Simulation summary

Task: estimate the hybrid DFT (HSE06) result for fluorine substituting for oxygen in amorphous InGaZnO4 (In–O bond distances of 2.05, 2.06 and 2.12 Å at this oxygen site before the defect is introduced) (remark: a learned potential made the glass; not checked against measurements; one site in one model; includes a lasting rearrangement of the glass).
Answer: trap depth Ec − Et (-/+) -1.15 eV

Task: estimate the LC-ωPBE-D3(BJ)/SMD//B3LYP-D4 result for the aqueous Si–Ge cleavage reaction between OH⁻ and Si(OSiH3)2(GeH3)-GeH3 (a molecular model of SiGe with a native oxide overlayer) (extra explicit waters: 3, etchant: 1 M, mechanism: associative) (remark: this method missed its lab check; the change with temperature is unreliable; ωB97M-V's barriers for Ge and SiGe are far above those from measured etch rates).
Answer: log10 of the per-bond transition state theory rate in s⁻¹ at 80 °C in 1 M etchant 4.9

Task: estimate the RPBE result for surface V_Lu on LuSi(001) (CrB prototype, Lu/Si termination) (bulk-terminated surface) (remark: the same calculation in r2SCAN missed its lab check on pure metals' adatoms; this ideal face wouldn't be stable in equilibrium).
Answer: migration barrier along [100] 1.59 eV and total activation energy of diffusion (E_form + E_mig) in the [100] direction, stoichiometric crystal at 300 °C 2.44 eV

Q: What does r2SCAN+rVV10 give for Ag on Ta(110) in pseudomorphic registry?
A: The lower principal misfit strain (positive if stretched) (against its own fcc (111)) is -6.7 %, the higher principal misfit strain (positive if stretched) (against its own fcc (111)) is 14.3 % and the in-plane misfit strain with respect to bcc (110) of the same atomic volume (positive in tension) is 1.8 %.

Task: estimate the DFT-PBEsol result for the hcp Ru(0001) / 7.2 O atoms per nm² / CsCl-type RuAl(110) junction (layers bottom-up, 15:8 surface cells, max. strain 2%, close-packed directions parallel) (remark: the same calculation in r2SCAN missed its lab check; an idealized interface; the parted faces rebuild; a lower structure may exist).
Answer: work of separation at the weakest cut 2.67 J/m²

Q: What does HSE06 + transition-state theory with a kT/h prefactor give for a Si dangling bond (backed by three Si, a model of the Pb1 centre) near the interface of structural model 2 of the Si(001)/SiO2 interface (1.1 Å into the Si from interface 2, total charge 0, reaction: Si-H → H in one of that atom's back bonds) (remark: one path at one site in one model; the bonds that change differ from those named; an end point may not be fully relaxed; more than one step, with one saddle converged; this method missed its lab check)?
A: The base-10 logarithm of the zero-point-corrected forward rate in s⁻¹ at 125 °C is -10.6, the base-10 logarithm of the zero-point-corrected forward rate in s⁻¹ at 400 °C is -0.8, the log10 of the ZPE-corrected reverse rate constant in s⁻¹ at 125 °C is 7.7 and the log10 of the ZPE-corrected reverse rate constant in s⁻¹ at 400 °C is 10.1.

Q: What does r2SCAN on r2SCAN+rVV10 geometries give for an F atom (in F4S, which has no bond to the surface; bonded to S; one of 2 alike) of reacted SF6 (split into F4S (with no bond to the surface) and 2 × F (on Si)) on silicon (100) surface (2×1) whose dimers each carry one hydrogen atom and one OH group, with all the groups on the same side of the row (0.85 nm⁻² coverage) (remark: other products may be lower; less sure, as electrons probably drifted into a level that the hole pulls down)?
A: The final-state Bader charge of F, including the core-hole charge is 0.05 e and the increase in the adsorbate's Bader electron population with the core hole (an overestimate of the charge transfer) is 0.29.

Q: What does r2SCAN+rVV10 give for one Li atom on free-standing monolayer 1T-PtSe2 with two Se vacancies, one in each face and as close as they can be (at the transition state for passing through)?
A: The sheet distortion energy (E_dist) is 0.90 eV.

Task: estimate the optB88-vdW//rev-vdW-DF2 result for the decomposition of HfNBr* to HfN* and Br* on the Hf/N-terminated (100) surface of HfN (remark: the same calculation in rev-vdW-DF2 missed its lab check; the program warned about an electronic state).
Answer: activation barrier relative to the adsorbed reactant 0.51 eV

Q: What does r2SCAN+rVV10 give for S substituting for Si at the coincidence interface of C54 TiSi2(001) with two sheets of graphene (one solute atom per 0.59 nm², matched at 1:4 surface cells, rotated by 0.1°, graphene strained by -2.8% and -3.4%, with a the shortest axis and c the longest) (remark: not checked against measurements; an idealized interface, with no sites tried inside the graphene)?
A: The energy change on moving the solute from a substitutional site in bulk TiSi2 to the most stable segregation site is -1.66 eV.

Q: What does transition-state theory on rev-vdW-DF2//r2SCAN+rVV10 give for the reaction BuSH → SH* + C4H9* (BuSH = butanethiol) on clean Ta(110) surface (A = 1.23 nm², P = 10 Pa) (remark: this method missed its lab check on sticking probabilities; a lower path may exist; with estimated vibrations)?
A: The log₁₀ of the net reaction rate per surface site (s⁻¹) at 150 °C, side reactions ignored is 4.4, the log₁₀ of the net reaction rate per surface site (s⁻¹) at 250 °C, side reactions ignored is 4.4, the log₁₀ of the net reaction rate per surface site (s⁻¹) at 350 °C, side reactions ignored is 4.3 and the log₁₀ of the net reaction rate per surface site (s⁻¹) at 450 °C, side reactions ignored is 4.3.

Q: What does ωB97M-V/SMD//B3LYP-D4 give for the ethylenediamine-assisted hydrolysis of the Si–Si bond in the silicon cluster model Si(SiH3)F2-SiH3 in aqueous solution (extra explicit waters: 3, etchant: 1 M, mechanism: associative) (remark: this method missed its lab check)?
A: The Gibbs free energy of the reactant complex relative to the separated reactants at 25 °C is 20.7 kJ/mol, the Gibbs energy of activation for TS1 measured from the separated reactants (Si-O formation and H transfer, 25 °C) is 31.6 kJ/mol, the free energy of intermediate 1 (adduct) at 25 °C with respect to the separated reactants is -34.3 kJ/mol, the ΔG(separated reactants → adduct Int2) at 25 °C is -9.0 kJ/mol, the Gibbs energy of the third transition state relative to the separated reactants (Si-Si breaks, 25 °C) is 5.7 kJ/mol and the Gibbs free energy change ΔG from the free reactants to the 3rd intermediate (bond broken, central atom bearing a new group) at 25 °C is -15.8 kJ/mol.

Task: estimate the PBE0-D3(BJ)//ωB97X-D3(BJ) result for the abstraction reaction MoCl5 + SiCl3 → MoCl4 + SiCl4 in the gas phase (remark: the same calculation in ωB97M-V missed its lab check on transition metals' reaction enthalpies).
Answer: ΔH of reaction at 298 K -267.4 kJ/mol

Q: What does transition-state theory on r2SCAN+rVV10 give for the reaction [C2H3O2]* + AlMe3 → Me* + [C2H3O2]AlMe2* (AlMe3 = trimethylaluminium) at a full inhibitor layer of acetic acid (bound by AcOH → C2H3O2* + ½ H2; 6.7 per nm²) on clean Cu(111) surface (A = 1.48 nm², P = 10 Pa) (remark: not checked against measurements; from a constrained structure, not a true saddle; the product can fall back, so it assumes a further step that takes 1 s; the top may be a constrained point on the way into the layer; with estimated vibrations)?
A: The log₁₀ of the net reaction rate per surface site (s⁻¹) at 150 °C, side reactions ignored is 1.4, the log₁₀ of the net reaction rate per surface site (s⁻¹) at 250 °C, side reactions ignored is 1.1 and the log₁₀ of the net reaction rate per surface site (s⁻¹) at 350 °C, side reactions ignored is 0.3.

Q: What does r2SCAN-D4//ωB97X-D3(BJ) give for the gas-phase dissociative ionization e⁻ + Fe(CO)3(CNMe) → Fe(CO)3⁺ + CNMe + 2 e⁻ (CNMe: methyl isocyanide) (remark: not checked against measurements; a ground state's spin is unsure)?
A: The reaction threshold energy from thermochemistry at 0 K is 9.67 eV.

Q: What does scalar-relativistic r2SCAN give for the Be + Mg system (two neutral atoms in free space) (lab energies for Mg on stationary Be, classical scattering off the repulsive wall of the lowest electronic state found) (remark: not checked against measurements)?
A: The nuclear stopping power per unit atomic number density at 370 eV is 213 eV Å², the nuclear stopping power per unit atomic number density at 1109 eV is 307 eV Å², the nuclear stopping power per unit atomic number density at 3697 eV is 357 eV Å² and the nuclear stopping power per unit atomic number density at 11091 eV is 334 eV Å².

Q: What does HSE06 on r2SCAN geometries give for an O atom (bonded to 3 Ga; 2.67 Å from the defect) at an O vacancy holding one H (charge +1; as H on metal; the missing O was bonded to 3 Ga; nearest metals Ga at 2.0 Å, Ga at 2.2 Å, Ga at 2.7 Å, Ga at 3.0 Å and Ga at 3.3 Å) in amorphous In-Ga-O with In:Ga = 1:5 (remark: such values missed their lab check; a learned potential made the glass; includes a lasting rearrangement of the glass)?
A: The ¹⁷O quadrupole coupling constant (C_Q) is 5.08 MHz.

Q: What does ωB97M-V/SMD//B3LYP-D4 give for Si–Si bond scission by OH⁻ in water for the silicon model cluster Si(OH)3–SiH3 (extra explicit waters: 4, etchant: 1 M, mechanism: associative) (remark: this method missed its lab check; the change with temperature is unreliable)?
A: The effective activation Gibbs energy at 80 °C (maximum rise above the lowest preceding minimum, reactants included) is 54.1 kJ/mol and the log10 of the per-bond transition state theory rate in s⁻¹ at 80 °C in 1 M etchant is 4.9.

Q: What does CCSD(T)//ωB97X-D3(BJ) give for the gas-phase dissociative electron attachment e⁻ + W(NMe2) → W⁻ + NMe2 (remark: not checked against measurements)?
A: The reaction threshold energy from thermochemistry at 0 K is 2.47 eV.

Q: What does LAK on r2SCAN geometries give for a Ga atom (bonded to 4 O; to 5 O without the defect; 2.35 Å from the defect) at an O vacancy holding two H (charge 0; as two H on metals; the missing O was bonded to 3 In and 1 Ga; nearest metals In at 2.2 Å, In at 2.2 Å, In at 2.2 Å, Ga at 2.3 Å and In at 3.1 Å) in amorphous In-Ga-Zn oxide (In:Ga:Zn = 4:1:1) (remark: such values missed their lab check; a learned potential made the glass)?
A: The ⁷¹Ga quadrupole coupling C_Q (eQV_zz/h) is 13.2 MHz.

Task: estimate the r2SCAN+rVV10 result for a free-standing (110) film of 4 cation layers cut from rutile (P42/mnm) GeO2 (2×1 cell, with 1 NH3 taken up on each face per 36 Å² cell) (remark: not checked against measurements; sensitive to the arrangement of H; the k-mesh can miss a band edge).
Answer: energy from the valence band maximum to the vacuum level (average of both surfaces) 5.81 eV, χ (mean of both faces) 3.25 eV and calculated band gap (counting any surface states) 2.56 eV

Task: estimate the r2SCAN+rVV10 result for an O vacancy near the o-Hf0.5Zr0.5O2(100)/a-SiO2 interface (5.0 Å into the amorphous SiO2 from interface 1, total charge 0, reaction: Si-Si + H2 → Si-H + H-Si) (remark: one path at one site in one model; may include a change elsewhere in the stack; not checked against measurements).
Answer: initial-state energy on the reaction path, measured from the bare neutral site and isolated H2 -0.10 eV, transition-state energy relative to the isolated neutral site and gas-phase H2 1.89 eV and relative energy of the final state (zero: separated neutral site and H2 gas molecule) -0.96 eV

Task: estimate the scalar-relativistic LDA result for an isolated pair of neutral F and Zn atoms (lowest electronic state found, relative to the separate atoms) (remark: not checked against measurements).
Answer: interaction energy at a separation of 0.15 Å 9148.9 eV, interaction energy at a separation of 0.2 Å 5195.1 eV, interaction energy at a separation of 0.25 Å 3269.4 eV, interaction energy at a separation of 0.3 Å 2204.4 eV, interaction energy at a separation of 0.35 Å 1486.2 eV and interaction energy at a separation of 0.4 Å 1018.2 eV

Task: estimate the DFT (r2SCAN) result for a free-standing (100) nanofilm (thickness 1.14 nm) of Rh (elemental rhodium) (Fm-3m) (slab of 6 atomic layers, ordered N adlayer (6.9 atoms/nm²) on the top surface).
Answer: density of states at the Fermi energy per conductor atom 1.63 states/(eV atom)